r²SCAN predicts that an O atom (bonded to 1 In and 2 Ga; 3.63 Å from the defect) at interstitial H (charge -1; as H on metal; nearest metals Ga at 1.6 Å, Zn at 2.0 Å, Ga at 2.7 Å, Ga at 2.8 Å and Zn at 3.0 Å) in amorphous InGaZnO4 (cooled at 3 K/ps) (remark: such values missed their lab check; a learned potential made the glass; usually not the lowest form at this charge) has a ¹⁷O quadrupole coupling C_Q (eQV_zz/h) of 5.15 MHz and an electric-field-gradient (EFG) asymmetry η of 0.83.
HSE06 on r²SCAN geometries gives an O atom (bonded to 2 In and 1 Ga; 3.41 Å from the defect) at an O vacancy (charge +2; the missing O was bonded to 1 In and 2 Ga; nearest metals Ga at 2.3 Å, Ga at 2.3 Å, Ga at 2.6 Å, Ga at 2.8 Å and In at 3.1 Å) in amorphous In-Ga oxide (In:Ga = 1:1) (remark: such values missed their lab check; a learned potential made the glass) a ¹⁷O quadrupole coupling C_Q (eQV_zz/h) of 6.29 MHz.
r²SCAN predicts that an O atom (bonded to 2 In and 1 Ga; 3.40 Å from the defect) at an O vacancy (charge 0; the missing O was bonded to 2 In and 2 Zn; nearest metals Zn at 1.7 Å, In at 1.7 Å, In at 2.3 Å, Zn at 3.0 Å and Ga at 3.5 Å) in amorphous InGaZnO_x (In/Ga/Zn molar ratio 1/1/2) (remark: such values missed their lab check; a learned potential made the glass; the structure isn't a minimum in HSE06) has a ¹⁷O quadrupole coupling C_Q (eQV_zz/h) of 3.31 MHz and an electric-field-gradient (EFG) asymmetry η of 0.72.
r²SCAN with semicore states gives an O atom (bonded to 1 In and 2 Ga at 1.84 to 2.24 Å) in amorphous InGaZnO_x (In/Ga/Zn molar ratio 2/2/1) (defect-free, quenched sample 8) (remark: such values missed their lab check; a learned potential made the glass) a ¹⁷O quadrupole coupling C_Q (eQV_zz/h) of -4.74 MHz.
HSE06 on r²SCAN geometries predicts that an O atom (bonded to 3 In and 1 Zn at 2.04 to 2.23 Å) in amorphous oxide of In and Zn in the atomic ratio 1:1 (defect-free, quenched sample 3) (remark: such values missed their lab check; a learned potential made the glass) has a ¹⁷O quadrupole coupling C_Q (eQV_zz/h) of 2.46 MHz.
HSE06 on r²SCAN geometries predicts that an O atom (bonded to 1 In and 2 Ga at 1.85 to 2.20 Å) in amorphous oxide of In and Ga in the atomic ratio 3:1 (defect-free, quenched sample 3) (remark: such values missed their lab check; a learned potential made the glass) has a ¹⁷O quadrupole coupling C_Q (eQV_zz/h) of 4.57 MHz.
HSE06 on r²SCAN geometries predicts that an O atom (bonded to 3 Ga; 2.66 Å from the defect) at interstitial H (charge -1; as H on metal; nearest metals Ga at 1.6 Å, Ga at 2.2 Å, Ga at 3.2 Å, Ga at 3.3 Å and In at 3.4 Å) in amorphous InGaZnO_x (In/Ga/Zn molar ratio 1/4/1) (remark: such values missed their lab check; a learned potential made the glass; usually not the lowest form at this charge; includes a lasting rearrangement of the glass) has a ¹⁷O quadrupole coupling C_Q (eQV_zz/h) of -4.62 MHz.
r²SCAN predicts that an O atom (bonded to 2 In and 2 Ga; 2.86 Å from the defect) at an O vacancy holding two H (charge 0; as two H on metals; the missing O was bonded to 3 In and 1 Zn; nearest metals Zn at 2.1 Å, In at 2.2 Å, In at 2.3 Å, In at 2.5 Å and Zn at 3.1 Å) in amorphous In-Ga-Zn oxide (In:Ga:Zn = 4:2:3) (remark: such values missed their lab check; a learned potential made the glass) has a ¹⁷O quadrupole coupling C_Q (eQV_zz/h) of 1.78 MHz and an electric-field-gradient (EFG) asymmetry η of 0.69.
LAK on r²SCAN geometries predicts that an O atom (bonded to 4 In; 2.67 Å from the defect) at an O vacancy (charge +2; the missing O was bonded to 3 In and 1 Ga; nearest metals Ga at 2.1 Å, In at 2.5 Å, In at 2.5 Å, In at 2.6 Å and Zn at 2.8 Å) in amorphous InGaZnO_x (In/Ga/Zn molar ratio 4/1/1) (remark: such values missed their lab check; a learned potential made the glass) has a ¹⁷O quadrupole coupling C_Q (eQV_zz/h) of 2.05 MHz.
LAK on r²SCAN geometries gives an O atom (of a hydroxyl; neighbours Zn at 2.00 Å (which has 4 O), Zn at 2.17 Å (4 O), In at 2.33 Å (4 O); H at 0.977 Å; 0.98 Å from the defect) at interstitial H (charge -1; as a hydroxyl; nearest metals Zn at 2.4 Å, Zn at 2.5 Å, Zn at 2.6 Å, Zn at 2.6 Å and Zn at 2.7 Å) in amorphous In-Zn oxide (In:Zn = 1:3) (remark: such values missed their lab check; a learned potential made the glass; it may ionize in a larger cell; metals trap two of the electrons, and in HSE06 such forms are almost never as stable as charge +1) a ¹⁷O quadrupole coupling C_Q (eQV_zz/h) of -6.06 MHz and an electric-field-gradient (EFG) asymmetry η of 0.36.
HSE06 on r²SCAN geometries predicts that an O atom (bonded to 1 Ga and 3 Zn; 3.24 Å from the defect) at an O vacancy holding one H (charge -1; as H on metal; the missing O was bonded to 2 Ga and 2 Zn; nearest metals Ga at 1.8 Å, Zn at 2.6 Å, Zn at 2.8 Å, Zn at 3.3 Å and Zn at 3.4 Å) in amorphous Ga-Zn oxide (Ga:Zn = 1:2) (remark: such values missed their lab check; a learned potential made the glass; metals trap two of the electrons, and in HSE06 such forms are almost never as stable as charge +1; includes a lasting rearrangement of the glass; the sign means little, as η is near 1) has a ¹⁷O quadrupole coupling C_Q (eQV_zz/h) of 2.58 MHz.
r²SCAN gives an O atom (bonded to 1 In and 2 Ga; 3.36 Å from the defect) at an O vacancy holding two H (charge +2; as one H on metal and a hydroxyl; the missing O was bonded to 2 In, 1 Ga and 1 Zn; nearest metals Ga at 1.7 Å, In at 2.2 Å, Zn at 2.6 Å, In at 2.7 Å and Ga at 3.7 Å) in amorphous InGaZnO_x (In/Ga/Zn molar ratio 1/3/2) (remark: such values missed their lab check; a learned potential made the glass) a ¹⁷O quadrupole coupling C_Q (eQV_zz/h) of 5.20 MHz and an electric-field-gradient (EFG) asymmetry η of 0.88.
LAK on r²SCAN geometries gives an O atom (of a hydroxyl; neighbours Zn at 2.00 Å (which has 4 O), In at 2.18 Å (6 O), In at 2.26 Å (6 O); H at 1.011 Å; 1.01 Å from the defect) at interstitial H (charge +1; as a hydroxyl; nearest metals Zn at 2.3 Å, In at 2.6 Å, In at 2.7 Å, In at 2.8 Å and In at 2.8 Å) in amorphous oxide of In and Zn in the atomic ratio 2:1 (remark: such values missed their lab check; a learned potential made the glass) a ¹⁷O quadrupole coupling C_Q (eQV_zz/h) of -3.82 MHz and an electric-field-gradient (EFG) asymmetry η of 0.51.
LAK on r²SCAN geometries gives an O atom (bonded to 4 In; 3.13 Å from the defect) at an O vacancy (charge 0; the missing O was bonded to 4 In; nearest metals In at 1.9 Å, In at 2.1 Å, In at 2.3 Å, In at 2.3 Å and In at 3.4 Å) in amorphous InGaZnO_x (In/Ga/Zn molar ratio 10/1/1) (remark: such values missed their lab check; a learned potential made the glass) a ¹⁷O quadrupole coupling C_Q (eQV_zz/h) of -1.71 MHz.
HSE06 on r²SCAN geometries gives an O atom (bonded to 1 In, 2 Ga and 1 Zn; to 2 Ga and 1 Zn without the defect; 3.98 Å from the defect) at an O vacancy holding two H (charge +2; as one H on metal and a hydroxyl; the missing O was bonded to 3 In; nearest metals In at 2.0 Å, In at 2.3 Å, In at 2.6 Å, In at 2.9 Å and In at 3.3 Å) in amorphous In-Ga-Zn oxide (In:Ga:Zn = 5:1:6) (remark: such values missed their lab check; a learned potential made the glass) a ¹⁷O quadrupole coupling C_Q (eQV_zz/h) of 4.56 MHz.
HSE06 on r²SCAN geometries gives an O atom (bonded to 3 In and 1 Zn; 2.63 Å from the defect) at an O vacancy holding two H (charge 0; as two H on metals; the missing O was bonded to 3 In; nearest metals In at 2.0 Å, In at 2.1 Å, In at 2.3 Å, In at 2.8 Å and In at 3.3 Å) in amorphous In-Zn oxide (In:Zn = 5:1) (remark: such values missed their lab check; a learned potential made the glass) a ¹⁷O quadrupole coupling C_Q (eQV_zz/h) of 5.04 MHz.